Within r2SCAN, CoIn2NiSb2 (space group R3m, #160) is found to have a mean atomic volume of 19.6 Å3/atom.
Within PBEsol, HgTa3 (space group Pm-3n, #223) is found to have a mean atomic volume of 17.9 Å3/atom.
S2Sc2Te (space group P-3m1, #164) was studied in r2SCAN+D3(BJ)+SOC, where its mean atomic volume equals 22.5 Å3/atom.
Within PBEsol, Hf4InRh (space group P4/mmm, #123) (+1.2% (001) biaxial strain) is found to have a mean atomic volume of 20.0 Å3/atom.
MgSe (space group R3m, #160) (under uniaxial strain of +0.8% in the [1-100] direction) was studied in PBEsol, where its mean atomic volume equals 26.2 Å3/atom.
Within PET-OMAD-S (machine-learned potential), ordered Mg0.5Hg0.5S (space group R3m, #160) is found to have a mean atomic volume of 23.9 Å3/atom.
AgAl6Ti (space group P4/mmm, #123) was studied in PET-OMAD-S (machine-learned potential), where its mean atomic volume equals 15.9 Å3/atom.
Within PBEsol, BaF4Sn (space group Amm2, #38) is found to have a mean atomic volume of 18.6 Å3/atom.